Calculated properties

1. LuYO3 (0001) [P3m1]: DFT (r2SCAN) surface energy σ 0.99 J/m2
2. Cu3SbSe3 [Pnma], (230) surface: DFT (r2SCAN) surface energy σ 0.29 J/m2
3. Al2Se2S [Imm2]: hybrid DFT (HSE06) theoretical electronic band gap 3.26 eV
4. Mn2NbS6 [C2/m]: r²SCAN+rVV10 surface energy weighted by Wulff facet area fractions 0.34 J/m2, area fraction of the dominant facet family in the Wulff shape 60 %, equilibrium crystal shape (ECS) flatness 3.09, elongation ratio of the Wulff shape 1.015, E_form (5 nm NP) -0.812 eV/atom
5. Hg2CdO2(SeO4) [P-1]: r²SCAN+rVV10 shear elastic modulus 17 GPa, Young modulus 47 GPa
6. Sc2TiN3 [Immm]: DFT (r2SCAN) E_f -2.09 eV/atom
7. Hf8Te7Se33 [C2/m], non-spin-polarized: vdW-DF-cx cell volume per atom 25.8 Å^3/atom
8. Hf2AlN MAX phase [P63/mmc], He_{i}: DFT (r2SCAN) Eb of one added He atom -2.55 eV, effective volume of one added helium atom 5.8 Å3, total magnetic moment of the cell with one extra He atom relative to the pristine cell 0.00 μB
9. CaCu2S2 [P-3m1]: hybrid DFT (HSE06) cell volume per atom 17.5 Å^3/atom
10. Ba2ZnN2 [I4/mmm]: DFT (r2SCAN) E_f -0.61 eV/atom
11. orthorhombic Sr2Si [Pnma], (100) surface: r²SCAN+rVV10 surface energy σ 0.72 J/m2
12. double perovskite Sr2CdWO6 [P21/c]: DFT (r2SCAN) cell volume per atom 13.7 Å^3/atom